When Rb₃Lu(BO₃)₂ (P3̄m1) is calculated with r²SCAN, the E_above_hull is 0.0 meV/atom, the atomisation energy per atom is 5.64 eV atom⁻¹ and the D_calc is 4.85 g/cc. We ran r²SCAN on Fr3LaNb2O8 (P-3m1) and found that its E_above_hull is 6 meV/atom, its D_calc is 5.91 g/cc and its energy of formation including the spin-orbit interaction is -2.782 eV atom⁻¹.